LAK gives orthorhombic Zr<sub>7</sub>TiC<sub>2</sub>N<sub>2</sub> (Imm2) (remark: doubtful: it includes the strain energy of another functional's geometry) a Zr<sub>4</sub>CN–Ti<sub>4</sub>CN mixing energy (Cmmm endmembers as reference) of 29.49 meV per atom.